DFT results

Calculations on Ta(NH)Br4 adsorbed on N-terminated ε-TaN(10-11) with rev-vdW-DF2 yield a shortest Ta–N bond length between adsorbate and surface of 2.01 Å, a shortest Ta_ads–Ta_surf distance of 2.85 Å, a shortest Br–Ta bond length between adsorbate and surface of 2.60 Å, a shortest N–Ta bond length between adsorbate and surface of 2.19 Å, a longest Ta-Br bond length in the adsorbate of 2.98 Å and an intra-adsorbate Ta–N bond length of 2.00 Å.